Calculated properties

Calculations on In2SSe2 [P-3m1] with DFT (LDA) yield a lowest optical-branch frequency at the BZ center (negative for an imaginary mode) of -123.2 1/cm.